r²SCAN run on LaMg5Ni (space group Cmcm) finished: ε_2 at 3 eV excluding the intraband (Drude) term = 10, ε_2 at 5 eV excluding the intraband (Drude) term = 3.0
r²SCAN run on LaNiSi (space group I4_1md, tetragonal) finished: ε_2 at 3 eV excluding the intraband (Drude) term = 11, ε_2 at 5 eV excluding the intraband (Drude) term = 7.5
r²SCAN run on La2Pt3ZnSi4 (space group P-4m2, tetragonal) finished: ε_2 at 3 eV excluding the intraband (Drude) term = 12, ε_2 at 5 eV excluding the intraband (Drude) term = 8.6
r²SCAN run on Nb4C3S (space group P6_3/mmc, hexagonal) finished: ε_2 at 3 eV excluding the intraband (Drude) term = 11, ε_2 at 5 eV excluding the intraband (Drude) term = 10
r²SCAN run on Ni6BP2 (space group P-62m, hexagonal) finished: ε_2 at 3 eV excluding the intraband (Drude) term = 14, ε_2 at 5 eV excluding the intraband (Drude) term = 8.0
r²SCAN run on MnRh3In2 (space group P-3m1, trigonal) finished: ε_2 at 0.5 eV excluding the intraband (Drude) term = 23, ε_2 at 0.75 eV excluding the intraband (Drude) term = 27, ε_2 at 1 eV excluding the intraband (Drude) term = 30, ε_2 at 1.25 eV excluding the intraband (Drude) term = 25, ε_2 at 1.5 eV excluding the intraband (Drude) term = 21, ε_2 at 2 eV excluding the intraband (Drude) term = 18
r²SCAN run on MoIr5Ga4 (space group P4/mmm, tetragonal) finished: ε_2 at 3 eV excluding the intraband (Drude) term = 16, ε_2 at 5 eV excluding the intraband (Drude) term = 8.7
r²SCAN run on Ca5PdZn4 (space group P4/mmm) finished: ε_2 at 0.5 eV excluding the intraband (Drude) term = 31, ε_2 at 0.75 eV excluding the intraband (Drude) term = 14, ε_2 at 1 eV excluding the intraband (Drude) term = 31, ε_2 at 1.25 eV excluding the intraband (Drude) term = 16, ε_2 at 1.5 eV excluding the intraband (Drude) term = 7.3, ε_2 at 2 eV excluding the intraband (Drude) term = 4.5
r²SCAN run on VCuZn2 (space group P4/mmm, tetragonal) finished: ε_2 at 0.5 eV excluding the intraband (Drude) term = 31, ε_2 at 0.75 eV excluding the intraband (Drude) term = 14, ε_2 at 1 eV excluding the intraband (Drude) term = 15, ε_2 at 1.25 eV excluding the intraband (Drude) term = 20, ε_2 at 1.5 eV excluding the intraband (Drude) term = 27, ε_2 at 2 eV excluding the intraband (Drude) term = 24
r²SCAN run on NbFe4Si2 (space group P42/mnm) finished: ε_2 at 0.5 eV excluding the intraband (Drude) term = 68, ε_2 at 0.75 eV excluding the intraband (Drude) term = 45, ε_2 at 1 eV excluding the intraband (Drude) term = 37, ε_2 at 1.25 eV excluding the intraband (Drude) term = 32, ε_2 at 1.5 eV excluding the intraband (Drude) term = 29, ε_2 at 2 eV excluding the intraband (Drude) term = 24
r²SCAN run on Sr2PdPt3Sb4 (space group P-4m2, tetragonal) finished: ε_2 at 0.5 eV excluding the intraband (Drude) term = 64, ε_2 at 0.75 eV excluding the intraband (Drude) term = 36, ε_2 at 1 eV excluding the intraband (Drude) term = 26, ε_2 at 1.25 eV excluding the intraband (Drude) term = 23, ε_2 at 1.5 eV excluding the intraband (Drude) term = 18, ε_2 at 2 eV excluding the intraband (Drude) term = 8.5
r²SCAN run on Ca3Ag2In7 (space group R-3m, rhombohedral) finished: ε_2 at 3 eV excluding the intraband (Drude) term = 12, ε_2 at 5 eV excluding the intraband (Drude) term = 3.6